{"formula": "porous OSG (SiCOH) network of composition Si27C18O45H54 with three Si atoms for every two methyl groups", "case": "reaction Si-CH3 + HBr → Si-Br + CH4 of one molecule with one Si-CH3 bond, at one 1.84 Å bond picked for a low transition state, with the attacked Si bonded to 3 O and 1 C, and the leaving C to 3 H and 1 Si at angles of 111°, 111° and 112° to the bond", "xc": "r2SCAN+rVV10", "remark": "this method missed its lab check on reaction energies; the glass is a bond-switching model", "Δ_rG at 25 °C and gas partial pressures of 1 bar each, with the by-product released as a gas [eV]": -0.92, "Δ_rG at 400 °C and gas partial pressures of 1 bar each, with the by-product released as a gas [eV]": -0.88, "Δ_rG at 900 °C and gas partial pressures of 1 bar each, with the by-product released as a gas [eV]": -0.78}
{"formula": "low-cristobalite SiO2(101) (single-silanol coverage: 4.9 nm⁻²)", "case": "band of the O-C stretch of CH3 bonded to O (the 2nd highest in wavenumber of 3 such; one mode per cell) at the reacting site before the step O-Hf(OMe)3* + H2S → O-Hf(OMe)2(SH)* + MeOH (earlier: Hf(OMe)4 monomer binds at O-H and loses OMe as MeOH), 1.6 nm² cell", "xc": "PBEsol", "remark": "such values missed their lab check in r2SCAN+rVV10", "band position (harmonic approximation) [cm^-1]": 1104}
{"formula": "clean Si(001)-2×1, strained by +1.5% in its plane", "case": "neutral S atom on Si's site, 2.44 nm² cell", "xc": "rev-vdW-DF2//r2SCAN+rVV10", "remark": "r2SCAN+rVV10 missed its lab check; includes a rearrangement of the surface; its electronic state is in doubt; may include the trapping of the dopant's carrier; the reference's carrier lies at the surface, so it depends on that one's depth", "E(layer 2) − E(layer 9) [eV]": -1.07, "layer-9-to-layer-3 segregation energy, inter-row position, negative values favour segregation [eV]": -0.15, "segregation energy to the 4th atomic layer from the 9th, under a dimer row (negative = energetically favored) [eV]": -1.54}
{"formula": "reactant complex of the gas-phase protolysis SiH(N(CH3)2)3 + HCOOH → Si(N(CH3)2)3(OCHO) + H2", "case": "singlet", "xc": "r2SCAN-D4//ωB97X-D3(BJ)", "remark": "not checked against measurements", "298 K enthalpy referenced to the isolated reactants [kJ/mol]": -45.3}
{"formula": "ordered Ga0.125Al0.875N", "sg": "Cm", "case": "point defect Ce_Ga, an ordered alloy", "xc": "HSE06", "remark": "not checked against measurements", "ZPL position for electron capture by a center of charge +1 [eV]": 2.71, "lattice relaxation energy for electron capture by the +1 charge state [eV]": 0.74, "average phonon energy ⟨ħω⟩ for electron trapping at a defect of charge +1 [meV]": 92, "lower bound on the HR factor for electron capture at charge +1": 8.0, "classical barrier for electron capture by multiphonon emission at a center of charge +1 [eV]": 1.32, "photoluminescence peak energy for radiative recombination of a conduction-band electron with the defect in charge state +1 [eV]": 1.97}
{"formula": "diamond(100)-(2×1), with one H on each dimer atom, after replacing 4.0 H per nm² by F", "case": "reaction H(surface) + HF(g) → F(surface) + H2(g), 1.01 nm² cell", "xc": "RPBE//r2SCAN+rVV10", "remark": "r2SCAN+rVV10 missed its lab check on metals", "average reaction energy from zero to this coverage [eV]": 0.85, "ΔE_r averaged over the coverage interval starting at 1.0 nm⁻² and ending at this coverage [eV]": 0.85}
{"formula": "monoclinic HfO2", "sg": "P21/c", "case": "Ta on Hf's site next to Y on Hf's site, charge -1, spin 1/2, about C1 symmetry, nucleus: Hf with 7 O at 2.06 to 2.25 Å, 3.43 Å from the atom with the most spin", "xc": "DD-PBE0 on HSE06 geometries", "remark": "hardly checked against measurements for such a metal; the isotropic part lacks core polarization", "isotropic component of the ¹⁷⁷Hf hyperfine tensor [MHz]": 11.2, "dipolar ¹⁷⁷Hf hyperfine coupling constant T (A∥ = a_iso + 2T) [MHz]": 0.31}
{"formula": "substitutional Nb at a site 0.3 Å below the Ru(10-11) surface", "xc": "BEEF-vdW on rescaled rev-vdW-DF2 geometries", "remark": "the same calculation in rev-vdW-DF2 missed its lab check on pure metals", "substitution energy of Nb for Ru relative to bulk Nb and bulk Ru [eV]": -0.67, "ΔE_seg (this site minus the equivalent site at 4.4 Å depth) [eV]": -0.04}
{"formula": "sellaite (magnesium fluoride)", "case": "point defect Er_Mg", "xc": "HSE06", "remark": "a lower state may be missing; a charge may not be stable; the host's gap may be too narrow; this method missed its lab check; 4f levels left out", "(0/-) defect level above the top of the valence band [eV]": 9.42, "(0/-) defect level below the bottom of the conduction band [eV]": 0.05}
{"formula": "gadolinium-doped o-HfO2 (Pbcn), dopant content 6.25% of cation sites, compensating oxygen-vacancy content 1.56% of oxygen sites", "case": "clamped to the polar phase's (001) plane at -3% biaxial strain, in its own lowest orientation, one quasi-random Hf30Gd2O63 cell", "xc": "r2SCAN", "remark": "not checked against measurements", "energy above the polar Pca2_1 film [meV per formula unit]": -16.6}
{"formula": "OH* on Rh(211) at an EtCp precoverage of 1.7 nm⁻²", "case": "1.78 nm² cell", "xc": "r2SCAN+rVV10//rev-vdW-DF2", "remark": "the same calculation in rev-vdW-DF2 missed its lab check on clean surfaces; the slab's lower magnetic state isn't used", "ΔE_f [H2O(g)/H2(g) reference] [eV]": -0.69}
{"formula": "gaseous SiCl3(hmds)⁺", "case": "doublet, cation of: (bis(trimethylsilyl)amino)trichlorosilane", "xc": "ωB97X-D3(BJ)", "vibrational zero-point energy [eV]": 6.461}